Relaxed structures from a DFT study of Ga on Al's site at the Sb core of the 90° Shockley partial in AlSb (F-43m)

They can include metastable forms and reference structures, such as a clean host or a free molecule. Learned potentials proposed many of the starting structures, and made any amorphous part.

The defect in the dipole's cell (Al287GaSb288, charge +2), relaxed in r2SCAN:
576
Lattice="21.3824 -21.4636 0.0156 23.9224 21.4636 -0.0279 0 0 17.4789" pbc="T T T"
Al 24.749 -17.424 0.015
Sb 24.635 -14.751 0.009
Sb 17.073 -14.743 0.011
Al 19.6 -13.847 0.012
Sb 11.959 -11.18 0.022
Sb 19.564 -11.166 0.01
Sb 27.091 -11.152 0.003
Al 22.09 -10.276 0.007
Sb 22.126 -7.597 0.008
Sb 29.622 -7.616 0.002
Al 32.133 -6.755 0.023
Al 9.378 -6.682 0.016
Al 17.094 -6.697 0.003
Al 24.65 -6.699 0.005
Sb 32.191 -4.079 0.021
Sb 9.285 -3.995 0.018
Sb 17.221 -4.018 0
Sb 24.777 -4.019 0.003
Al 4.178 -3.126 0.011
Al 19.788 -3.13 0.003
Al 27.306 -3.115 -0.004
Sb 20.151 -0.466 0
Al 1.241 0.461 0.011
Sb 23.028 3.128 -0.002
Sb 38.595 3.091 0.014
Sb 15.627 3.264 -0.001
Al 25.568 4.041 -0.003
Al 41.116 4.043 -0.009
Al 18.129 4.085 0
Sb 33.329 6.644 0.033
Sb 18.201 6.738 0.009
Sb 25.689 6.715 0.001
Al 20.705 7.619 0.001
Al 28.227 7.599 0.006
Al 35.872 7.573 0.001
Sb 13.215 10.256 -0.01
Sb 20.728 10.285 0.006
Sb 28.268 10.282 0.002
Al 15.721 11.123 0.031
Al 23.233 11.188 -0.003
Al 30.802 11.17 0.015
Sb 23.192 13.864 -0.008
Sb 30.776 13.86 -0.003
Al 18.186 14.674 -0.009
Al 25.703 14.758 -0.01
Sb 25.586 17.437 -0.021
Al 20.548 18.313 -0.019
Sb 3.803 -0.455 0.073
Al 8.654 0.463 0.081
Al 33.305 3.937 0.088
Sb 15.693 13.782 0.075
Al 34.712 -3.283 0.209
Al 15.107 0.674 0.286
Sb 35.244 -0.671 0.717
Al 12.719 0.671 1.444
Sb 37.886 -0.663 1.927
Sb 13.318 -3.901 2.031
Al 13.26 -6.613 2.123
Sb 31.34 -0.504 2.127
Al 26.468 0.467 2.106
Al 42.804 0.479 2.149
Sb 11.937 3.175 2.07
Al 7.062 4.091 2.144
Al 9.474 7.638 2.128
Sb 18.494 -18.321 2.192
Al 21.005 -17.415 2.196
Sb 20.874 -14.743 2.193
Sb 28.363 -14.717 2.173
Al 15.755 -13.889 2.196
Al 23.385 -13.848 2.191
Sb 15.751 -11.186 2.19
Sb 23.344 -11.175 2.189
Sb 30.83 -11.176 2.172
Al 33.349 -10.356 2.186
Al 18.291 -10.281 2.197
Al 25.852 -10.273 2.19
Al 10.695 -10.244 2.211
Sb 33.337 -7.71 2.189
Sb 18.333 -7.592 2.202
Sb 25.88 -7.602 2.188
Sb 10.709 -7.529 2.199
Al 20.876 -6.704 2.194
Al 28.393 -6.721 2.183
Sb 5.493 -4.003 2.204
Sb 21.009 -4.022 2.2
Sb 28.491 -4.045 2.18
Al 38.259 -3.304 2.188
Al 31.003 -3.179 2.201
Al 8.019 -3.063 2.24
Al 15.958 -3.084 2.164
Al 23.554 -3.113 2.185
Sb 23.904 -0.446 2.164
Al 5.093 0.468 2.243
Al 19.019 0.463 2.208
Sb 4.607 3.12 2.183
Sb 19.294 3.128 2.189
Sb 26.836 3.13 2.17
Al 37.186 3.895 2.193
Al 21.81 4.035 2.186
Al 29.417 3.998 2.18
Al 14.386 4.156 2.162
Sb 37.135 6.613 2.179
Sb 21.927 6.707 2.187
Sb 29.506 6.687 2.184
Sb 14.451 6.795 2.191
Al 16.967 7.611 2.195
Al 24.443 7.616 2.186
Al 32.063 7.556 2.228
Sb 16.975 10.265 2.21
Sb 24.484 10.294 2.185
Sb 32.092 10.266 2.199
Al 19.473 11.162 2.191
Al 27.006 11.19 2.185
Sb 19.432 13.83 2.19
Sb 26.981 13.873 2.178
Al 21.925 14.742 2.179
Al 29.506 14.775 2.183
Sb 21.804 17.416 2.167
Al 24.294 18.328 2.162
Sb 23.951 21.002 2.164
Al 35.831 -6.855 2.3
Sb 16.506 -0.452 2.263
Sb 34.539 3.033 2.322
Sb 35.793 -4.203 2.426
Sb 7.698 -0.387 2.407
Al 33.791 0.454 2.65
Sb 12.77 -0.411 3.982
Al 38.907 0.457 4.229
Sb 14.508 -7.525 4.342
Al 12.145 -3.022 4.269
Sb 27.585 -0.455 4.33
Sb 41.497 -0.46 4.271
Al 30.093 0.46 4.257
Sb 15.561 3.129 4.324
Al 41.11 4.032 4.341
Al 10.74 4.131 4.284
Sb 10.721 6.781 4.304
Sb 25.566 17.422 4.349
Al 20.549 18.336 4.344
Sb 22.258 -18.332 4.38
Al 24.753 -17.421 4.38
Sb 17.069 -14.754 4.375
Sb 24.628 -14.755 4.377
Al 19.598 -13.857 4.376
Al 27.125 -13.856 4.372
Sb 11.961 -11.19 4.388
Sb 19.567 -11.178 4.375
Sb 27.076 -11.193 4.372
Al 22.092 -10.285 4.374
Al 29.58 -10.324 4.361
Al 14.488 -10.238 4.366
Sb 29.574 -7.672 4.368
Sb 22.13 -7.607 4.373
Al 32.094 -6.894 4.374
Al 17.072 -6.665 4.383
Al 24.65 -6.702 4.371
Al 9.452 -6.565 4.388
Sb 32.089 -4.259 4.363
Sb 39.485 -4.1 4.402
Sb 17.168 -3.973 4.393
Sb 24.774 -4.026 4.366
Sb 9.477 -3.828 4.39
Al 4.151 -3.139 4.378
Al 19.758 -3.11 4.379
Al 27.297 -3.127 4.362
Sb 3.793 -0.466 4.376
Sb 20.133 -0.446 4.439
Al 1.26 0.468 4.355
Al 15.274 0.454 4.43
Al 22.699 0.462 4.38
Sb 23.039 3.127 4.367
Sb 30.665 3.092 4.391
Sb 38.567 3.115 4.359
Sb 8.245 3.253 4.355
Al 18.066 4.022 4.369
Al 25.581 4.036 4.357
Sb 33.323 6.636 4.441
Sb 18.173 6.692 4.379
Sb 25.703 6.717 4.364
Al 13.217 7.65 4.371
Al 20.681 7.59 4.37
Al 28.241 7.612 4.365
Al 35.873 7.56 4.372
Sb 13.209 10.294 4.376
Sb 20.715 10.26 4.371
Sb 28.292 10.303 4.364
Al 15.73 11.112 4.403
Al 23.22 11.173 4.369
Al 30.829 11.213 4.374
Sb 15.713 13.76 4.445
Sb 23.181 13.849 4.364
Sb 30.838 13.922 4.361
Al 18.187 14.694 4.384
Al 25.69 14.746 4.36
Al 33.292 3.93 4.507
Al 34.509 -3.305 4.605
Al 8.802 0.667 4.662
Sb 34.007 -0.683 5.14
Al 11.184 0.666 5.813
Sb 31.349 -0.673 6.309
Sb 15.771 -11.153 6.547
Sb 30.832 -11.177 6.546
Al 13.257 -6.612 6.546
Sb 13.312 -3.898 6.536
Al 30.956 -3.303 6.536
Sb 37.904 -0.511 6.468
Al 26.448 0.483 6.537
Al 42.778 0.465 6.462
Sb 11.918 3.171 6.45
Al 21.799 4.021 6.549
Al 14.41 4.057 6.516
Sb 14.438 6.718 6.538
Al 9.481 7.631 6.504
Al 24.442 7.603 6.549
Al 27.005 11.175 6.55
Sb 26.972 13.857 6.543
Al 21.924 14.747 6.546
Al 29.497 14.751 6.542
Sb 21.806 17.426 6.532
Al 24.297 18.337 6.533
Sb 23.96 21.014 6.505
Sb 18.467 -18.332 6.558
Al 20.986 -17.427 6.563
Sb 20.861 -14.753 6.565
Sb 28.364 -14.712 6.571
Al 23.375 -13.861 6.564
Al 15.799 -13.842 6.561
Sb 23.333 -11.187 6.562
Al 18.309 -10.27 6.558
Al 25.841 -10.289 6.555
Al 33.342 -10.327 6.577
Al 10.697 -10.249 6.572
Sb 33.334 -7.678 6.585
Sb 18.348 -7.588 6.553
Sb 25.861 -7.621 6.558
Sb 10.709 -7.534 6.569
Al 28.374 -6.759 6.556
Al 35.841 -6.848 6.639
Al 20.888 -6.703 6.556
Sb 28.441 -4.095 6.555
Sb 5.47 -4.031 6.555
Sb 21.019 -4.025 6.552
Al 38.222 -3.192 6.565
Al 7.99 -3.089 6.558
Al 15.925 -3.053 6.601
Al 23.563 -3.117 6.553
Sb 23.917 -0.452 6.559
Al 4.915 0.472 6.588
Al 18.839 0.46 6.616
Sb 4.604 3.137 6.553
Sb 19.273 3.114 6.556
Sb 26.816 3.143 6.552
Al 29.381 4.03 6.55
Al 37.281 4.016 6.579
Al 7.072 4.097 6.569
Sb 21.922 6.698 6.554
Sb 29.493 6.711 6.558
Sb 37.194 6.7 6.555
Al 16.946 7.588 6.564
Al 32.044 7.59 6.596
Sb 16.967 10.247 6.585
Sb 24.482 10.282 6.551
Sb 32.086 10.288 6.567
Al 19.471 11.139 6.557
Sb 19.442 13.803 6.554
Sb 35.807 -4.197 6.717
Sb 7.42 -0.456 6.663
Sb 34.743 3.085 6.698
Sb 16.225 -0.38 6.767
Al 35.473 0.499 7.02
Sb 11.15 -0.44 8.343
Al 11.811 -3.053 8.632
Al 39.155 0.447 8.6
Al 30.356 0.455 8.613
Al 10.749 4.114 8.643
Sb 22.253 -18.335 8.748
Sb 24.635 -14.751 8.748
Al 27.121 -13.812 8.743
Sb 19.563 -11.167 8.749
Sb 27.091 -11.151 8.742
Al 14.497 -10.267 8.737
Al 22.09 -10.276 8.747
Al 29.603 -10.281 8.731
Sb 14.539 -7.571 8.71
Sb 22.126 -7.597 8.747
Sb 29.622 -7.615 8.742
Al 17.094 -6.697 8.742
Al 24.65 -6.699 8.744
Sb 39.478 -4.129 8.723
Sb 17.22 -4.018 8.739
Sb 24.779 -4.018 8.742
Al 19.788 -3.13 8.742
Al 27.307 -3.114 8.735
Sb 20.15 -0.466 8.74
Sb 27.758 -0.453 8.658
Sb 41.662 -0.468 8.684
Al 22.684 0.465 8.725
Sb 8.302 3.136 8.727
Sb 23.028 3.128 8.737
Sb 30.697 3.112 8.709
Sb 15.626 3.264 8.739
Al 25.568 4.041 8.737
Al 41.114 4.041 8.729
Al 18.129 4.085 8.74
Sb 18.201 6.738 8.748
Sb 25.69 6.716 8.74
Sb 10.714 6.763 8.686
Al 13.221 7.608 8.722
Al 20.705 7.619 8.74
Al 28.227 7.599 8.746
Al 35.872 7.574 8.74
Sb 13.215 10.256 8.729
Sb 20.728 10.285 8.746
Sb 28.268 10.282 8.741
Al 23.232 11.188 8.736
Sb 23.191 13.865 8.732
Sb 30.776 13.859 8.737
Al 18.186 14.673 8.731
Al 25.702 14.759 8.729
Sb 25.585 17.437 8.718
Al 20.549 18.314 8.72
Al 24.749 -17.424 8.754
Sb 17.072 -14.744 8.75
Al 19.599 -13.847 8.752
Sb 11.959 -11.179 8.761
Al 32.134 -6.754 8.762
Al 9.378 -6.681 8.755
Sb 32.194 -4.077 8.761
Sb 9.285 -3.994 8.758
Al 4.178 -3.126 8.751
Sb 3.803 -0.455 8.813
Al 1.24 0.461 8.751
Al 8.654 0.464 8.821
Sb 38.591 3.088 8.751
Al 33.304 3.944 8.827
Sb 33.328 6.648 8.774
Al 15.721 11.123 8.77
Al 30.802 11.17 8.755
Sb 15.694 13.782 8.815
Al 34.715 -3.279 8.954
Al 15.107 0.674 9.024
Sb 35.248 -0.668 9.476
Al 12.718 0.671 10.185
Sb 37.895 -0.666 10.668
Sb 13.318 -3.902 10.771
Al 26.468 0.467 10.845
Sb 11.936 3.175 10.81
Sb 18.493 -18.321 10.93
Al 21.005 -17.415 10.934
Sb 20.874 -14.744 10.932
Sb 28.363 -14.717 10.913
Al 15.755 -13.889 10.936
Al 23.384 -13.848 10.93
Sb 15.751 -11.186 10.929
Sb 23.344 -11.175 10.928
Sb 30.83 -11.176 10.912
Al 33.349 -10.356 10.925
Al 18.291 -10.282 10.936
Al 25.852 -10.273 10.93
Sb 33.338 -7.71 10.928
Sb 18.333 -7.592 10.941
Sb 25.881 -7.602 10.927
Sb 10.709 -7.529 10.938
Al 20.876 -6.704 10.934
Al 28.394 -6.721 10.923
Al 13.26 -6.613 10.863
Sb 5.493 -4.003 10.943
Sb 21.009 -4.023 10.939
Sb 28.491 -4.044 10.92
Al 38.26 -3.308 10.93
Al 31.003 -3.179 10.94
Al 15.957 -3.084 10.903
Al 23.554 -3.113 10.924
Sb 31.343 -0.504 10.87
Sb 23.905 -0.446 10.903
Al 19.017 0.464 10.946
Al 42.803 0.478 10.889
Sb 4.607 3.12 10.922
Sb 19.293 3.129 10.928
Sb 26.836 3.13 10.91
Al 37.185 3.896 10.932
Al 21.81 4.035 10.925
Al 29.417 3.998 10.919
Al 7.063 4.091 10.883
Al 14.386 4.156 10.902
Sb 37.135 6.614 10.918
Sb 21.927 6.707 10.926
Sb 29.506 6.686 10.924
Sb 14.451 6.794 10.93
Al 9.474 7.638 10.868
Al 16.967 7.61 10.934
Al 24.443 7.616 10.925
Sb 16.975 10.264 10.95
Sb 24.484 10.294 10.924
Sb 32.092 10.265 10.94
Al 19.473 11.162 10.931
Al 27.006 11.19 10.924
Sb 19.432 13.83 10.93
Sb 26.981 13.873 10.918
Al 21.925 14.742 10.919
Al 29.506 14.775 10.923
Sb 21.804 17.416 10.907
Al 24.293 18.328 10.902
Sb 23.949 21.002 10.904
Al 10.695 -10.245 10.95
Al 35.832 -6.857 11.041
Al 8.019 -3.063 10.979
Sb 16.505 -0.452 11.002
Al 5.093 0.468 10.983
Al 32.063 7.556 10.97
Sb 7.698 -0.387 11.147
Sb 34.538 3.035 11.062
Sb 35.794 -4.205 11.169
Al 33.792 0.457 11.405
Sb 12.771 -0.411 12.723
Al 12.145 -3.023 13.009
Sb 41.496 -0.46 13.013
Al 30.09 0.458 12.998
Al 38.905 0.461 12.967
Al 10.739 4.131 13.024
Sb 10.721 6.781 13.043
Sb 22.257 -18.332 13.119
Al 24.753 -17.421 13.12
Sb 17.07 -14.754 13.114
Sb 24.628 -14.755 13.116
Al 19.598 -13.857 13.116
Al 27.125 -13.856 13.112
Sb 11.961 -11.191 13.127
Sb 19.567 -11.178 13.114
Sb 27.077 -11.193 13.112
Al 22.092 -10.285 13.113
Al 29.581 -10.323 13.1
Al 14.488 -10.238 13.105
Sb 29.575 -7.671 13.108
Sb 22.13 -7.607 13.112
Sb 14.508 -7.526 13.081
Al 32.096 -6.893 13.114
Al 17.071 -6.665 13.122
Al 24.649 -6.702 13.11
Al 9.452 -6.565 13.128
Sb 32.089 -4.258 13.102
Sb 39.484 -4.1 13.145
Sb 17.167 -3.973 13.133
Sb 24.773 -4.027 13.105
Sb 9.476 -3.829 13.13
Al 4.151 -3.139 13.118
Al 19.758 -3.11 13.118
Al 27.296 -3.127 13.101
Sb 3.793 -0.466 13.116
Sb 27.583 -0.455 13.069
Al 1.259 0.468 13.095
Al 22.698 0.462 13.118
Sb 15.561 3.129 13.064
Sb 23.039 3.127 13.106
Sb 30.665 3.09 13.131
Sb 38.569 3.117 13.096
Sb 8.245 3.253 13.095
Al 18.066 4.022 13.108
Al 25.58 4.036 13.097
Al 41.112 4.032 13.08
Sb 18.173 6.692 13.118
Sb 25.703 6.717 13.103
Al 13.217 7.649 13.111
Al 20.681 7.589 13.11
Al 28.241 7.612 13.104
Al 35.873 7.559 13.112
Sb 13.209 10.294 13.115
Sb 20.715 10.26 13.11
Sb 28.292 10.303 13.104
Al 15.73 11.111 13.142
Al 23.219 11.173 13.109
Al 30.829 11.213 13.114
Sb 23.181 13.849 13.103
Sb 30.838 13.922 13.101
Al 18.187 14.694 13.125
Al 25.69 14.746 13.1
Sb 25.566 17.422 13.089
Al 20.549 18.335 13.084
Sb 20.131 -0.446 13.177
Al 15.275 0.454 13.171
Sb 33.325 6.632 13.183
Sb 15.714 13.758 13.184
Al 34.509 -3.3 13.347
Al 33.293 3.922 13.25
Al 8.803 0.667 13.401
Sb 34.003 -0.679 13.897
Al 11.184 0.666 14.554
Sb 31.342 -0.675 15.051
Sb 37.907 -0.5 15.21
Al 42.777 0.465 15.203
Sb 11.918 3.171 15.19
Al 9.481 7.631 15.243
Sb 23.959 21.014 15.245
Sb 18.467 -18.331 15.298
Al 20.986 -17.427 15.303
Sb 20.861 -14.753 15.305
Sb 28.364 -14.712 15.311
Al 23.375 -13.861 15.303
Al 15.8 -13.842 15.3
Sb 15.771 -11.153 15.286
Sb 23.332 -11.187 15.302
Sb 30.832 -11.177 15.285
Al 18.309 -10.27 15.297
Al 25.841 -10.289 15.294
Al 33.342 -10.327 15.317
Al 10.696 -10.249 15.311
Sb 33.335 -7.678 15.325
Sb 18.348 -7.588 15.292
Sb 25.86 -7.621 15.297
Sb 10.709 -7.534 15.308
Al 28.374 -6.761 15.295
Al 20.888 -6.703 15.295
Al 13.257 -6.612 15.286
Sb 28.439 -4.097 15.294
Sb 5.47 -4.031 15.294
Sb 21.019 -4.025 15.291
Sb 13.312 -3.898 15.276
Al 30.952 -3.305 15.275
Al 38.219 -3.186 15.305
Al 7.99 -3.089 15.297
Al 15.925 -3.052 15.341
Al 23.563 -3.117 15.292
Sb 23.915 -0.452 15.298
Al 4.915 0.472 15.327
Al 26.445 0.483 15.276
Sb 4.604 3.137 15.292
Sb 19.273 3.114 15.295
Sb 26.816 3.143 15.292
Al 21.799 4.021 15.288
Al 29.381 4.03 15.289
Al 37.291 4.016 15.319
Al 7.072 4.096 15.309
Al 14.41 4.056 15.256
Sb 14.438 6.718 15.278
Sb 21.922 6.698 15.293
Sb 29.492 6.711 15.298
Sb 37.195 6.701 15.295
Al 16.946 7.587 15.303
Al 24.441 7.603 15.289
Al 32.044 7.588 15.336
Sb 16.968 10.246 15.325
Sb 24.481 10.282 15.291
Sb 32.086 10.287 15.306
Al 19.471 11.139 15.296
Al 27.004 11.175 15.289
Sb 19.442 13.803 15.294
Sb 26.972 13.857 15.282
Al 21.925 14.747 15.286
Al 29.496 14.751 15.281
Sb 21.806 17.426 15.272
Al 24.297 18.337 15.272
Al 35.842 -6.85 15.378
Sb 7.42 -0.456 15.401
Al 18.839 0.459 15.356
Sb 34.758 3.083 15.442
Sb 35.808 -4.198 15.455
Sb 16.225 -0.38 15.507
Ga 35.481 0.505 15.756
Sb 11.149 -0.441 17.082
Al 39.155 0.451 17.345
Sb 14.539 -7.571 17.45
Al 11.811 -3.053 17.371
Sb 27.754 -0.453 17.397
Sb 41.661 -0.469 17.424
Al 30.349 0.455 17.352
Sb 30.696 3.111 17.448
Al 10.748 4.114 17.383
Sb 10.714 6.763 17.425
Sb 22.252 -18.335 17.488
Al 27.121 -13.813 17.483
Al 14.497 -10.267 17.476
Al 29.603 -10.282 17.47
Sb 39.477 -4.127 17.461
Al 22.684 0.465 17.464
Sb 8.302 3.136 17.467
Al 13.221 7.608 17.462
